First-principles data

At the r2SCAN level, the Au-Zn compound Au₃Zn (#221) shows a bulk modulus B of 147 GPa. According to r2SCAN, Zr2Ni2In (P4/mbm) has a bulk modulus B of 139 GPa.